r²SCAN gives Al₂Mg₂O₅ in C2/m a volume of 9.3 Å³/atom.
r2SCAN+rVV10 gives Ga2Sn2O5 in C2/m a volumetric mass density of 5.50 g/cm³, an energy above the lowest-energy combination of other phases of 224 meV per atom and a cohesion energy of 4.65 eV atom⁻¹.
r²SCAN gives Ga₂Fe₅Si in I4/mmm a volume of 12.2 Å³/atom.
r²SCAN predicts that Al2Hf3N5 in P3m1 (remark: the magnetic order is undecided) has a maximum magnetic moment on an individual atom of 0.06 Bohr magnetons, a saturation magnetization of 0.04 T and an absolute value of the spin polarization at EF of 24 %.
r2SCAN+U gives Cu3NiO5 in P-1 a maximum magnetic moment on an individual atom of 1.40 Bohr magnetons, a saturation magnetization of 0.00 T, an absolute value of the spin polarization at EF of 0.00 % and a magnetic energy difference ΔE = E_other − EFM (lowest-energy other order) of -23 meV per magnetic atom.
r2SCAN0 predicts that CsPO₃ in P-42₁c has a volume of 21.8 Å³/atom.
r2SCAN+rVV10 gives Fe₄S₃ in P2₁/m a calculated minimum vertical gap between the valence and conduction bands of 0.26 eV.
r²SCAN gives K3SrNb2Mo2O12 in C2/c a G of 119 GPa and a Young's modulus of 297 GPa.
r²SCAN gives Gd2MoO5 in P63/mmc a volume of 12.7 Å³/atom.
r²SCAN gives ZnPdNa in P4/mmm a calculated E_gap of 0.00 eV.
r²SCAN gives Al₃Be₆Mg₂CaN₉ in P6₃ a volumetric mass density of 3.13 g/cm³, an energy above the lowest-energy combination of other phases of 82 meV per atom and a cohesion energy of 5.18 eV atom⁻¹.
PBEsol+DMFT at 600 K gives KSrRhNbO6 in Fddd (double counting: following, bands: pbesol, kelvin: 600) a magnetic-ion contribution to the states at the poorer edge of the DMFT gap (0 if there is no gap or a wide band sets it) of 0.00 %.